disilicon dinitride oxide in Cmc2₁, P-on-Si substitution next to a H interstitial, charge -1, spin 1/2, about C1 symmetry, nucleus: Si with 1 O at 1.62 Å and 3 N at 1.73 to 1.74 Å, 3.11 Å from the atom with the most spin; PBEsol on HSE06 geometries (remark: this charge is never the stable one); spin density integrated over the atom's Voronoi cell 0.008 electrons
diamond cubic Si in Fd-3m, interstitial F next to interstitial O, charge 0, spin 1/2, about Cs symmetry, nucleus: Si with 4 Si at 2.31 to 2.37 Å and 1 F at 2.49 Å, 2.33 Å from the atom with the most spin; PBEsol on HSE06 geometries (remark: this charge is never the stable one); spin density integrated over the atom's Voronoi cell 0.026 electrons
beta-trisilicon tetranitride, Zn-on-Si substitution, charge -1, spin 1/2, about Cs symmetry, nucleus: Si with 4 N at 1.73 to 1.74 Å, 3.34 Å from the atom with the most spin, mean of 2 alike; HSE06; spin density integrated over the atom's Voronoi cell 0.000 electrons; d-orbital spin population in the atom's PAW sphere 0.001 electrons
quartz (silicon dioxide) in P3₂21, Au interstitial, charge +2, spin 1/2, about C2 symmetry, nucleus: Au with 2 O at 2.04 Å, part of the defect and with the most spin; PBEsol on HSE06 geometries; spin density integrated over the atom's Voronoi cell 0.496 electrons